Simulation summary

Compound, Case, Theory, Remark, "Change in adsorbate binding energy from the clean surface (positive = weakened, negative = strengthened) [eV]"
"MoO2Br2* on C2H5-precovered Mo(110), 3.6 C2H5 nm⁻²", 1.12 nm² cell, rev-vdW-DF2, "this method missed its lab check on clean surfaces; the layer rearranges into a higher form than its reference, and a lower one may exist; it may split as it lands", 0.90
H2 adsorbed on Ru(0001) precovered with 11.8 O per nm², 1.02 nm² cell, r²SCAN+rVV10//rev-vdW-DF2, "the same calculation in rev-vdW-DF2 missed its lab check on clean surfaces; a stray imaginary mode, so a lower structure may lie near; it may split as it lands; it binds differently on the clean surface", 0.61